Computed values

r2SCAN+rVV10 with HSE06 band edges gives a Ni$_3$B(011) contact on rhombohedral GeTe(11-20) (remark: this method failed a lab check: a barrier's change between two metals on one substrate) a Schottky barrier to the conduction band of 0.74 eV.
r2SCAN+rVV10 with HSE06 band edges gives a Cu$_3$Al(100) contact on Tl$_2$O(0001) (remark: this method failed a lab check: a barrier's change between two metals on one substrate) a Schottky barrier to the conduction band of -0.20 eV and a Schottky barrier to the valence band of 1.16 eV.
r2SCAN with HSE06 band edges predicts that a PtSi/Si(111) Schottky contact, with segregated Li (remark: this method failed its lab check) has a Schottky barrier to the conduction band of 0.63 eV and a Schottky barrier to the valence band of 0.49 eV.
r2SCAN+rVV10 with HSE06 band edges gives I4/mcm CoSn2(110) on Pnma Ca2Si(001) (remark: this method failed a lab check: a barrier's change between two metals on one substrate) a Schottky barrier to the conduction band of 0.40 eV and a Schottky barrier to the valence band of 0.28 eV.